Computed values

According to r²SCAN+rVV10, AgAlSiTe4 (I-4) (temp. 600 K) has a frequency below which phonons contribute 50% of κL in 100 nm grains of 31 1/cm and a frequency below which phonons contribute 90% of κL in 100 nm grains of 80 1/cm.